Simulation summary

According to HSE06, K3Au3As2 [R-3m] has a calculated widest DOS gap near the Fermi level E_F of 1.632 eV and a calculated energy separation between the highest filled and lowest empty states of 1.632 eV. According to DD-RSH-CAM, the neutral point defect As_P in InGa3PAs3 [R3m] (32-atom cell) has a calculated widest DOS gap near the Fermi level E_F of 0.889 eV and a calculated energy separation between the highest filled and lowest empty states of 0.889 eV. According to HSE06, the neutral point defect V_Mn in Mn2GeI6 [P-31m] (27-atom cell) (remark: not the ground state) has a calculated widest DOS gap near the Fermi level E_F of 2.709 eV, a calculated energy separation between the highest filled and lowest empty states of 0.000 eV, a net spin magnetisation per cell of 23 μB and a maximum spin magnetic moment on a single atom of 4.531 μB. At the LDA level, the neutral point defect I_i in Sr2TlInI6 [R3] (30-atom cell) shows a calculated widest DOS gap near the Fermi level E_F of 2.354 eV and a calculated energy separation between the highest filled and lowest empty states of 0.019 eV. According to r2SCAN0, the point defect Rh_Ca in calcium difluoride (CaF2) [Fm-3m] (1 in 8) (remark: doubtful) has a calculated widest DOS gap near the Fermi level E_F of 5.867 eV. When undoped CaF2 (Fm-3m) is measured, the band gap is 11.8 eV. At the HSE06 level, the neutral point defect V_Zn (site 3 of 4) in Mg4Zn4S7Se [Pm] (32-atom cell) shows a calculated widest DOS gap near the Fermi level E_F of 1.683 eV, a calculated energy separation between the highest filled and lowest empty states of 0.771 eV, a net spin magnetisation per cell of 2 μB and a maximum spin magnetic moment on a single atom of 0.404 μB. At the HISS level, a neutral As vacancy (site 4 of 4) in a sheet of GeAs2 (48-atom cell) shows a calculated widest DOS gap near the Fermi level E_F of 1.057 eV, a calculated energy separation between the highest filled and lowest empty states of 1.057 eV, a net spin magnetisation per cell of 1 μB and a maximum spin magnetic moment on a single atom of 0.250 μB. According to AK13, P substituting for O (5-fold site) in Sr2ZrO4 [Pbam] (1 in 16) has a calculated widest DOS gap near the Fermi level E_F of 1.643 eV and a calculated energy separation between the highest filled and lowest empty states of 1.643 eV.